DFT results

| compound | case | functional | remark | result |
|---|---|---|---|---|
| Ce-doped polar orthorhombic ZrO₂ (Pca2₁) with Ce on 6.25% of cation sites | (111) film, +1% biaxial strain, one Zr₃₀Ce₂O₆₄ SQS, lowest-barrier unconstrained switching path found, 32 f.u. | r2SCAN+rVV10 | not checked against measurements; its saddle is one of uniform reversal | switching barrier 27.3 meV per formula unit |
| Ge-doped polar orthorhombic Hf₀.₇₅Zr₀.₂₅O₂ (Pca2₁) with Ge on 6.25% of cation sites | at zero stress, one Hf₂₃Zr₇Ge₂O₆₄ SQS realization, spatially uniform switching, roles of polar and spacer layers exchanged | DFT-LDA | not checked against measurements; another path to the same state is lower | switching barrier 85.8 meV per formula unit |
| wurtzite GaN with Zn on 8.33% of the cation sites and Ge on 8.33% of the cation sites | stress-free, one quasi-random Ga40Zn4Ge4N48 cell, lowest unconstrained path found for polarization reversal in 48 formula units | HSE06 on r2SCAN+rVV10 geometries | not checked against measurements | switching barrier 104.2 meV per formula unit |
| polar orthorhombic ZrO₂ (space group Pca2_1) with 6.25% of the cations replaced by Ge and 6.25% by Sn | σ = 0, Zr₂₈Ge₂Sn₂O₆₄ SQS (one configuration), homogeneous P reversal through P4_2/nmc | HSE06 on r2SCAN+rVV10 geometries | not checked against measurements; the path passes a structure below both polar states | switching barrier 18.1 meV per formula unit |
| polar Pca2₁ phase of HfO₂ with 6.25 cat.% Y and compensating vacancies on 1.56% of O sites | biaxially strained (0%) (111) film, single Hf₃₀Y₂O₆₃ SQS, coherent polarization reversal through the tetragonal structure | r2SCAN+rVV10 | not checked against measurements | switching barrier 68.9 meV per formula unit; energy of the reversed state relative to the start, with the dopants left in place 17.9 meV per formula unit; spontaneous polarization (half the charge switched along c) 49.0 μC/cm²; spontaneous polarization (normal to the film) 28.5 μC/cm² |
| Mg/Hf co-substituted wurtzite AlN with cation-site fractions of 8.33% Mg and 8.33% Hf | (0001) film, -1% biaxial strain, one Al₄₀Mg₄Hf₄N₄₈ SQS, lowest-barrier unconstrained switching path found, 48 f.u. | r2SCAN+rVV10 | not checked against measurements | switching barrier 88.5 meV per formula unit |
| polar Pca2₁ phase of Hf₀.₅Zr₀.₅O₂ with 3.12 cat.% Zn and compensating vacancies on 1.56% of O sites | (111) film, 0% biaxial strain, one Zr₁₆Hf₁₅ZnO₆₃ SQS, lowest-barrier unconstrained switching path found, 32 f.u. | HSE06 on r2SCAN+rVV10 geometries | not checked against measurements | switching barrier 38.0 meV per formula unit |
| Mg/Ti co-substituted wurtzite AlN with cation-site fractions of 16.7% Mg and 16.7% Ti | (0001) film, -1% biaxial strain, one Al₃₂Mg₈Ti₈N₄₈ SQS, lowest-barrier unconstrained switching path found, 48 f.u. | HSE06 on r2SCAN+rVV10 geometries | not checked against measurements | switching barrier 70.8 meV per formula unit |
| Pca2₁ ZrO₂ with 3.12% Sc on cation sites and 1.56% Cl on anion sites | zero stress, single Zr₃₁ScO₆₃Cl SQS, lowest-energy unconstrained switching path found, 32 f.u. reversed | r2SCAN+rVV10 | not checked against measurements; the saddle is unconfirmed | switching barrier 42.5 meV per formula unit |
| wz-GaN with a cation-site Cr concentration of 8.33% | stress-free, single Ga₄₄Cr₄N₄₈ special quasirandom structure, collective polarization reversal through the hexagonal-BN-like intermediate | DFT-LDA | not checked against measurements | switching barrier 411.0 meV per formula unit; energy of the reversed state relative to the start, with the dopants left in place 0.0 meV per formula unit |
| wurtzite AlN with Y on 8.33% of the cation sites | (0001) film at +2% biaxial strain, one quasi-random Al44Y4N48 cell, lowest unconstrained path found for polarization reversal in 48 formula units | DFT-LDA | not checked against measurements | switching barrier 65.7 meV per formula unit |
| Pca2₁ ZrO₂ with 6.25% La on cation sites and 3.12% H on anion sites | zero stress, single Zr₃₀La₂O₆₂H₂ SQS, lowest-energy unconstrained switching path found, 32 f.u. reversed | GGA-PBEsol | not checked against measurements | switching barrier 37.1 meV per formula unit |
| Ti-doped polar orthorhombic HfO₂ (Pca2₁) with Ti on 6.25% of cation sites | film orientation (111), biaxial strain -2%, one Hf₃₀Ti₂O₆₄ SQS, switching path: uniform, via Pbcm, oxygen through the cation planes | GGA-PBEsol | not checked against measurements | switching barrier 134.4 meV per formula unit; energy of the reversed state relative to the start, with the dopants left in place -3.1 meV per formula unit; spontaneous polarization (half the charge switched along c) 66.2 μC/cm² |
| Li/Ta co-substituted wurtzite AlN with cation-site fractions of 12.5% Li and 12.5% Ta | zero stress, single Al₃₆Li₆Ta₆N₄₈ SQS, lowest-energy unconstrained switching path found, 48 f.u. reversed | HSE06 on r2SCAN+rVV10 geometries | not checked against measurements | switching barrier 11.2 meV per formula unit |
| polar Pca2₁ phase of HfO₂ with 12.5 cat.% Y and compensating vacancies on 3.12% of O sites | (001) thin film, in-plane biaxial strain 0%, one Hf₂₈Y₄O₆₂ quasirandom supercell, homogeneous ferroelectric switching along the polar/spacer layer-exchange path | r2SCAN+rVV10 | not checked against measurements | switching barrier 50.2 meV per formula unit; energy of the reversed state relative to the start, with the dopants left in place 42.2 meV per formula unit; spontaneous polarization (half the charge switched along c) 42.7 μC/cm² |
| polar orthorhombic (Pca21) HfO2 with Tb on 6.25% of the cation sites and compensating vacancies on 1.56% of the O sites | stress-free, one quasi-random Hf30Tb2O63 cell, uniform polarization reversal with the polar and spacer layers swapping roles | HSE06 on r2SCAN+rVV10 geometries | not checked against measurements; may be too low, as this method's own top may lie elsewhere; another path to the same state is lower | switching barrier 51.8 meV per formula unit |
| In/Gd co-substituted wurtzite AlN with cation-site fractions of 16.7% In and 16.7% Gd | zero stress, single Al₃₂In₈Gd₈N₄₈ SQS, lowest-energy unconstrained switching path found, 48 f.u. reversed | GGA-PBEsol | not checked against measurements | switching barrier 64.1 meV per formula unit |
| Ca/Hf co-substituted wurtzite AlN with cation-site fractions of 16.7% Ca and 16.7% Hf | (0001) film, -1% biaxial strain, Al₃₂Ca₈Hf₈N₄₈ SQS cell, homogeneous polarization switching via the h-BN-like structure | GGA-PBEsol | not checked against measurements | switching barrier 331.4 meV per formula unit; energy of the reversed state relative to the start, with the dopants left in place -14.0 meV per formula unit; spontaneous polarization (half the charge switched along c) 117.2 μC/cm² |
| orthorhombic Pca2_1 ZrO₂ with Y and Gd on 3.12% and 3.12% of the cation sites and compensating V_O on 1.56% of the O sites | zero stress, single Zr₃₀YGdO₆₃ SQS, homogeneous polarization switching via Pbcm, O ions crossing the cation planes | r2SCAN+rVV10 | not checked against measurements | switching barrier 130.6 meV per formula unit; energy of the reversed state relative to the start, with the dopants left in place 2.6 meV per formula unit; spontaneous polarization (half the charge switched along c) 66.4 μC/cm² |
| Pca2₁ Hf₀.₅Zr₀.₅O₂ with 3.12% Al on cation sites and 1.56% H on anion sites | at zero stress, one Zr₁₆Hf₁₅AlO₆₃H SQS realization, spatially uniform switching, roles of polar and spacer layers exchanged | GGA-PBEsol | not checked against measurements; another path to the same state is lower | switching barrier 100.6 meV per formula unit |
| polar orthorhombic (Pca21) Hf0.75Zr0.25O2 with Ga on 6.25% of the cation sites and compensating vacancies on 1.56% of the O sites | stress-free, one quasi-random Hf23Zr7Ga2O63 cell, uniform polarization reversal through the tetragonal structure | r²SCAN | not checked against measurements; the tetragonal structure is distorted | switching barrier 47.8 meV per formula unit; energy of the reversed state relative to the start, with the dopants left in place 32.9 meV per formula unit; spontaneous polarization (half the charge switched along c) 43.1 μC/cm² |
| polar orthorhombic ZrO₂ (space group Pca2_1) with 6.25% of the cations replaced by Ca and 6.25% by W | zero stress, single Zr₂₈Ca₂W₂O₆₄ SQS, homogeneous polarization switching via Pbcm, O ions crossing the cation planes | r2SCAN+rVV10 | not checked against measurements | switching barrier 118.5 meV per formula unit; energy of the reversed state relative to the start, with the dopants left in place 0.5 meV per formula unit; spontaneous polarization (half the charge switched along c) 67.2 μC/cm² |
| polar orthorhombic ZrO₂ (space group Pca2_1) with 12.5% of the cations replaced by La and 6.25% by W | zero stress, single Zr₂₆La₄W₂O₆₄ SQS, lowest-energy unconstrained switching path found, 32 f.u. reversed | r²SCAN | not checked against measurements; the path passes a structure below both polar states; its saddle is one of uniform reversal | switching barrier 0.7 meV per formula unit |
| polar orthorhombic (Pca21) HfO2 with Y on 3.12% of the cation sites and H on 1.56% of the anion sites | stress-free, one quasi-random Hf31YO63H cell, lowest unconstrained path found for polarization reversal in 32 formula units | HSE06 on r2SCAN+rVV10 geometries | not checked against measurements | switching barrier 71.4 meV per formula unit |